HSE06 predicts that triclinic Ni3Ru3MoNb2W3 in P-1, #2 (remark: doubtful: the average over energy may be far from the value at the Fermi level itself, and can even change the other way) has a D(E) averaged from about 0.4 eV below to about 0.4 eV above EF of 0.490 states/eV per atom.
r²SCAN+rVV10 gives orthorhombic CdLa2O2 in Fmmm, #69 a D(E) averaged from about 0.4 eV below to about 0.4 eV above EF of 0.510 states/eV per atom.
OFR2 predicts that orthorhombic CoGe2 in Cmce, #64 (+1.5% equibiaxial strain in (001)) has a D(E) averaged from about 0.4 eV below to about 0.4 eV above EF of 0.458 states/eV per atom.
rev-vdW-DF2 gives TiSb2Rh9 in P-3m1 (on the lattice of TiV2Rh9) a D(E) averaged from about 0.4 eV below to about 0.4 eV above EF of 0.659 states/eV per atom.
LDA gives cubic Pt in Fm-3m, #225 a D(E) averaged from about 0.4 eV below to about 0.4 eV above EF of 1.484 states/eV per atom.
LAK gives tetragonal Au5AgPt2 in I4/mmm, #139 a D(E) averaged from about 0.4 eV below to about 0.4 eV above EF of 0.356 states/eV per atom.
LDA gives monoclinic PdCu2Ir2 in C2/m, #12 a D(E) averaged from about 0.4 eV below to about 0.4 eV above EF of 0.744 states/eV per atom and a mixing energy relative to Ir2Pd3 and Ir2Cu3 in the R-3m structure of -39.44 meV atom⁻¹.
PBEsol predicts that orthorhombic Ag2Ni2CaSrSi4 in C222, #21 has a D(E) averaged from about 0.4 eV below to about 0.4 eV above EF of 0.534 states/eV per atom, a Hill-averaged shear modulus GH of 47.59 GPa, a VRH Young's modulus of 123.3 GPa, a largest normal-mode wavenumber at the simulation cell's Brillouin-zone center of 369.4 cm-1, a mixing energy relative to CaNiAgSi2 and SrNiAgSi2 in the I-4m2 structure of 3.606 meV atom⁻¹ and an isotropic Poisson ratio (VRH) of 0.296.
LDA predicts that fluorite-type Sn2Pt in Fm-3m, #225 (remark: doubtful) has a D(E) averaged from about 0.4 eV below to about 0.4 eV above EF of 0.423 states/eV per atom.
HSE03 gives tetragonal AlRuTa2N2 in P4/nmm, #129 a D(E) averaged from about 0.4 eV below to about 0.4 eV above EF of 0.298 states/eV per atom.
PBEsol predicts that orthorhombic Ni3CoSi8 in Cmmm, #65 has a D(E) averaged from about 0.4 eV below to about 0.4 eV above EF of 0.201 states/eV per atom.
PBEsol gives LaYBi in P4/nmm a D(E) averaged from about 0.4 eV below to about 0.4 eV above EF of 1.108 states/eV per atom.